Compound  System  Method  Remark  Result
amorphous HfO2 with 6.7 OH/nm²  reaction O-H* + HfCp(NMe2)3 → O-Hf(C5H5)(NMe2)2* + HNMe2 (HfCp(NMe2)3 = (cyclopentadienyl)tris(dimethylamido)hafnium) at a full inhibitor layer of pivalic acid (bound by tBuCOOH + OH* → C5H9O2* + H2O; 3.3 per nm²), 10 Pa gas pressure, 1.19 nm² cell  transition-state theory on ωB97M-V//r2SCAN+rVV10  not checked against measurements; a surface atom is drawn up, over an unknown barrier; an unconfirmed saddle; one patch of a glass that a learned potential made; with estimated vibrations  common logarithm of the net per-site reaction rate in s⁻¹ at 150 °C, competition from other reactions ignored -32.1; common logarithm of the net per-site reaction rate in s⁻¹ at 250 °C, competition from other reactions ignored -27.3; common logarithm of the net per-site reaction rate in s⁻¹ at 350 °C, competition from other reactions ignored -24.1
amorphous SiO2 with 4.1 OH/nm²  reaction Mo(cht)(CO)3 → Mo(cht)(CO)2* + CO (Mo(cht)(CO)3 = tricarbonyl(cycloheptatriene)molybdenum), 10 Pa gas pressure, 1.45 nm² cell  transition-state theory on rev-vdW-DF2//r2SCAN+rVV10  this method missed its lab check on sticking probabilities; one patch of a glass that a learned potential made; the slab has a lower form  common logarithm of the net per-site reaction rate in s⁻¹ at 150 °C, competition from other reactions ignored -11.7; common logarithm of the net per-site reaction rate in s⁻¹ at 250 °C, competition from other reactions ignored -9.7; common logarithm of the net per-site reaction rate in s⁻¹ at 350 °C, competition from other reactions ignored -8.4; common logarithm of the net per-site reaction rate in s⁻¹ at 450 °C, competition from other reactions ignored -7.3
bare Mo(110)  reaction Mo(PhEt)2 → C16H19Mo* + H* (by C-H scission; Mo(PhEt)2 = bis(ethylbenzene)molybdenum) at a full inhibitor layer of bis(dimethylamino)dimethylsilane (bound by SiMe2(NMe2)2 → SiC6H17N2* + ½ H2; 2.0 per nm²), less one molecule per cell,, 1.54 nm² cell, gas at 10 Pa  transition-state theory on rev-vdW-DF2//r2SCAN+rVV10  not checked against measurements; a by-product's leaving isn't counted; a spectator ligand has slipped on or left its metal; a structure isn't fully relaxed; assumes that the H is carried off; with estimated vibrations  common logarithm of the net per-site reaction rate in s⁻¹ at 150 °C, competition from other reactions ignored 4.2; common logarithm of the net per-site reaction rate in s⁻¹ at 250 °C, competition from other reactions ignored 4.1; common logarithm of the net per-site reaction rate in s⁻¹ at 350 °C, competition from other reactions ignored 4.1
amorphous Al2O3 with 7.2 OH/nm²  reaction Mo(cht)(CO)3 → Mo(cht)(CO)2* + CO (Mo(cht)(CO)3 = tricarbonyl(cycloheptatriene)molybdenum) at a full inhibitor layer of ethanol (bound by EtOH + OH* → C2H5O* + H2O; 5.4 per nm²), 10 Pa gas pressure, 1.11 nm² cell  transition-state theory on r2SCAN+rVV10  not checked against measurements; from a constrained structure, not a true saddle; one patch of a glass that a learned potential made; the final products' energy is unknown; the slab has a lower form; with estimated vibrations  common logarithm of the net per-site reaction rate in s⁻¹ at 150 °C, competition from other reactions ignored -57.6; common logarithm of the net per-site reaction rate in s⁻¹ at 250 °C, competition from other reactions ignored -47.0; common logarithm of the net per-site reaction rate in s⁻¹ at 350 °C, competition from other reactions ignored -39.8